Computed values

| compound | case | theory | bond length d(Co–N$_{ammonia}$) [Å] |
|---|---|---|---|
| aqueous-phase [Co(NH$_3$)$_6$]3+ | octahedral structure, 2S + 1 = 1 | B3LYP-D4/C-PCM with no outer waters | 1.977 |